Computed values

- diamond cubic Si (space group Fd-3m), Ni on Si's site, charge +1, spin 1/2, about C3v symmetry, nucleus: Si with 4 Si at 2.35 to 2.37 Å, 5.99 Å from the atom with the most spin, mean of 3 alike: HSE06 (remark: sensitive to the k-mesh) net spin on the atom (in its Voronoi cell) 0.011 electrons, net s spin on the atom (in its PAW sphere) 0.001 electrons, net p spin on the atom (in its PAW sphere) 0.004 electrons